Computed values

Crystal & Symmetry & Case & Method & Mean isomer shift against Ru metal [mm/s] \\
\hline
Y4Ru3Au & P4/mmm & 99Ru Mössbauer spectrum & r²SCAN & -0.15 \\
Sc5MoRu6 & Immm & 99Ru Mössbauer spectrum & r²SCAN & -0.08 \\
Ta2Nb3Ru3 & R3m & 99Ru Mössbauer spectrum & r²SCAN & 0.02 \\
La3YRu8P8 & P4/mmm & 99Ru Mössbauer spectrum & r²SCAN & -0.41 \\
Ta5FeRu4 & P4/mmm & 99Ru Mössbauer spectrum & r²SCAN & 0.00 \\
Zr2Ru3In & P4/mmm & 99Ru Mössbauer spectrum & r²SCAN & -0.30 \\
RuAs3O9 & P-1 & 99Ru Mössbauer spectrum & r²SCAN & -0.62 \\
Y2Ru4Ge3P & P4mm & 99Ru Mössbauer spectrum & r²SCAN & -0.45 \\